Crystal & Symmetry & Method & Result \\
\hline
monoclinic PtO$_{5}$S & P2$_{1}$/c, no. 14 & r2SCAN+rVV10 & net spin moment 0.00 μ_B/atom \\
Rh2ZrS5 & C2/m & r2SCAN+rVV10 & heat of formation -1.02 eV atom⁻¹ \\